Simulation summary

crystal	space group	functional	remark	heat of formation [eV/atom]
S5 Sn1 Te1 V2	#156	HSE06+D3(BJ)	doubtful: it includes the strain energy of another functional's geometry	-0.65